Computed values

Bi2O6S (C2/c), temperature: 300 / Boltzmann equation in PET-MAD, on a structure that the potential relaxed and DFT didn't / mean ratio of phonon linewidth to phonon frequency at 300 K from the Boltzmann equation with MLIP force constants 8.80 %
Mn6Li5O12 (P1), temperature: 300 / Boltzmann equation in PET-OMat, on a structure that the potential relaxed and DFT didn't / mean ratio of phonon linewidth to phonon frequency at 300 K from the Boltzmann equation with MLIP force constants 6.97 % / κC/(κP + κC) at 300 K (phonon BTE, ML potential) 29.25 % / proportion of heat-carrying phonon scattering due to 4-phonon interactions at 300 K (Peierls-Boltzmann equation, machine-learning force field) 21.9 % / Λ50 at 300 K (phonon BTE, MLIP) 12.7 nm
V2TiO4 (Fd-3m), temperature: 300 / Boltzmann equation in PET-OMat, on a structure that the potential relaxed and DFT didn't / mean ratio of phonon linewidth to phonon frequency at 300 K from the Boltzmann equation with MLIP force constants 0.76 % / κC/(κP + κC) at 300 K (phonon BTE, ML potential) 2.44 % / proportion of heat-carrying phonon scattering due to 4-phonon interactions at 300 K (Peierls-Boltzmann equation, machine-learning force field) 3.9 % / Λ50 at 300 K (phonon BTE, MLIP) 60.5 nm
alpha-MnMoO4 (C2/m), temperature: 300 / Boltzmann equation in PET-OMat, on a structure that the potential relaxed and DFT didn't / mean ratio of phonon linewidth to phonon frequency at 300 K from the Boltzmann equation with MLIP force constants 7.89 % / κC/(κP + κC) at 300 K (phonon BTE, ML potential) 34.50 % / proportion of heat-carrying phonon scattering due to 4-phonon interactions at 300 K (Peierls-Boltzmann equation, machine-learning force field) 19.2 % / Λ50 at 300 K (phonon BTE, MLIP) 12.1 nm
CuGeAsTe (R3m), temperature: 300 / Boltzmann equation in PET-MAD, on a structure that the potential relaxed and DFT didn't / mean ratio of phonon linewidth to phonon frequency at 300 K from the Boltzmann equation with MLIP force constants 0.82 % / κC/(κP + κC) at 300 K (phonon BTE, ML potential) 0.43 % / proportion of heat-carrying phonon scattering due to 4-phonon interactions at 300 K (Peierls-Boltzmann equation, machine-learning force field) 12.7 % / Λ50 at 300 K (phonon BTE, MLIP) 76.3 nm
NiZnMg30O32 (P4/mmm), temperature: 300 / Boltzmann equation in PET-OMat, on a structure that the potential relaxed and DFT didn't / mean ratio of phonon linewidth to phonon frequency at 300 K from the Boltzmann equation with MLIP force constants 0.95 % / proportion of heat-carrying phonon scattering due to 4-phonon interactions at 300 K (Peierls-Boltzmann equation, machine-learning force field) 3.7 % / Λ50 at 300 K (phonon BTE, MLIP) 211.0 nm
Ba5B3O9CN (C2221), temperature: 300 / Boltzmann equation in PET-MAD, on a structure that the potential relaxed and DFT didn't / mean ratio of phonon linewidth to phonon frequency at 300 K from the Boltzmann equation with MLIP force constants 35.53 %